Simulation summary

r2SCAN on HSE06 geometries gives an aluminum vacancy (VAl) in theta-alumina (charge +1, spin 1, on the Al site with 4 O at a mean 1.77 Å, about C1 symmetry, nucleus: Al with 6 O at 1.84 to 2.00 Å, 1.89 Å from the atom with the most spin, mean of 2 alike) (remark: the state is in doubt) a quadrupole coupling constant C$_Q$(²⁷Al) of 3.30 MHz and a ∫(ρ↑ − ρ↓) dV over the atom's Voronoi cell of -0.006 electrons.